With HSEsol, we obtain for a (100)-oriented MgCdZn2O4 surface in I-4m2, no. 119 (d_slab = 6.6 Å) a VBM depth below vacuum of 5.32 eV.